Computed values

r2SCAN+U gives MoNaO₃ in P1̄ a formation energy of -2.07 eV per atom.
r2SCAN+rVV10 gives CrFeO₃ in Pnma a formation energy of -2.08 eV per atom.
DFT-PBE predicts that Zr2AlSi in Amm2 has a formation energy of -0.73 eV per atom.
DFT-r2SCAN predicts that AgRbS in I4/mmm has a formation energy of -0.78 eV per atom.